Formula; Symmetry; System; Functional; Remark; Lowest optical phonon frequency at Γ (imaginary shown as negative) [cm^-1]
MnCo2Al; Fm-3m; -; DFT (r2SCAN); -; 246.0
Cu2SnTe3; Imm2, No. 44; +3% (010) biaxial strain, out-of-plane dimension fixed; DFT (r2SCAN); -; 50.16
BiSBr; P63mc; -; rev-vdW-DF2; -; 17.93
InAlPSb; Pmm2, No. 25; with the lattice vectors of InGaPSb; DFT (r2SCAN); -; 35.73
PbGe2Si2; Imm2, No. 44; with the lattice vectors of SnGe2Si2; DFT-PBEsol; -; 29.30
ordered Sn0.5Ge0.5N; I-42d, No. 122; with the lattice vectors of ZnGeN2; DFT (r2SCAN); -; -314.4
NiAuAgIn; I-4m2, No. 119; -; HISS; doubtful: differences from other cells or methods may come from unequal k-meshes, smearings or other settings; 103.5
SrMgZnGa2; I-4m2, No. 119; under 3 GPa; DFT (r2SCAN); -; 101.3
YVO4; I41/amd; +4.5% shear strain between [001] and [100]; MACE-MPA-0+D3(BJ) (machine-learned potential); -; 101.5
InGa5Bi6; P3m1, No. 156; -; PET-OMAD-S (machine-learned potential); -; 16.06
tetragonal AIS; -; [100]–[001] shear strain: +4.5%; B3LYP; -; 41.89
Y6LuScO2; Fm-3m, No. 225; -; MACE-MPA-0 (machine-learned potential); -; 34.78